Calculated properties

## Si(100)-(2×1) surface made up of H–Si–Si–NH2 dimers with all NH2 groups on one side of the row, gain peak (mostly the Si-H stretch of SiH bonded to three Si) in the infrared difference spectrum (after less before, reacting groups only, field normal to the surface, 20 cm-1 line width) of the step N-H* + SiMe3(NMe2) → N-SiMe3* + HNMe2, 1.2 nm² cell
r2SCAN+rVV10 results
remark: not checked against measurements; this method's intensities are noisy on Si and Ge, and weak ones by twofold or more; the product may have lower forms
gain in integrated IR intensity per cell, taken as that of one line of matching height: 16 km/mol